Computed values

Mo(NtBu)2(NMe2)2 adsorbed on bare RuO2(110), non-dissociative adsorption, θ = 0.85 nm⁻² by r2SCAN+rVV10 (remark: partly dissociated, with a bond stretched by over 18%; the slab's magnetism is unchecked; the slab's magnetism is probably much exaggerated; at best metastable, as a reacted form is lower in r2SCAN+rVV10) -> shortest bond from adsorbate Mo to surface O 2.03 Å, shortest bond from adsorbate N to surface Ru 2.16 Å, shortest bond from adsorbate N to surface O 1.44 Å, largest change in Mo-N bond length on adsorption 0.452 Å, largest change in C-N bond length on adsorption 0.058 Å, largest change in C-C bond length on adsorption 0.017 Å
MoO2Cl2 adsorbed on hydroxylated rutile SnO2(110), with 4.7 terminal OH and 4.7 bridging OH per nm², coverage 0.78 per nm², intact by r2SCAN+rVV10 -> shortest bond from adsorbate Mo to surface O 2.22 Å, shortest hydrogen bond (O-H···O, from the surface's H to the acceptor) 1.68 Å, largest change in Mo-Cl bond length on adsorption 0.148 Å, largest change in Mo-O bond length on adsorption 0.062 Å
MoOCl₄/(2×2)-O/Ru(0001) with a quarter monolayer of hcp-site O, non-dissociative adsorption, θ = 0.99 nm⁻² by rev-vdW-DF2 (remark: at best metastable, as a reacted form is lower in r2SCAN+rVV10) -> shortest bond from adsorbate Mo to surface O 2.07 Å
MoCl5 adsorbed on α-cristobalite SiO2(101) with 2.4 OSiMe3 and 2.4 OH per nm², coverage 0.61 per nm², intact by r2SCAN+rVV10 (remark: distant slab atoms move, so it may depend on the cell's size; one of several forms of this termination) -> shortest bond from adsorbate Mo to surface O 2.30 Å, shortest hydrogen bond (O-H···Cl, from the surface's H to the acceptor) 2.48 Å, largest change in Mo-Cl bond length on adsorption 0.047 Å
MoO2Cl2 adsorbed on Ir(111), with a quarter layer of O in fcc hollows (2×2), coverage 0.98 per nm², intact by vdW-DF2 (remark: a bond of the surface opens) -> shortest bond from adsorbate Mo to surface O 1.84 Å
Mo(NtBu)2(NMe2)2 adsorbed on Mo(110), with half a layer of O in threefold hollows (2×1), non-dissociative adsorption, θ = 0.55 nm⁻² by vdW-DF2 -> shortest bond from adsorbate Mo to surface O 2.34 Å
MoCl₅ on bare alpha-MoO₃(010), non-dissociative adsorption, θ = 0.77 nm⁻² by r2SCAN+rVV10 (remark: the gap nearly closes, so it's sensitive to the cell and method) -> shortest bond from adsorbate Mo to surface O 2.12 Å, largest change in Mo-Cl bond length on adsorption 0.065 Å
Mo(NMe2)4 adsorbed on bare monoclinic WO3(001), non-dissociative adsorption, θ = 0.92 nm⁻² by r2SCAN+rVV10 (remark: the gap nearly closes, so it's sensitive to the cell and method) -> shortest bond from adsorbate Mo to surface O 2.19 Å, largest change in Mo-N bond length on adsorption 0.016 Å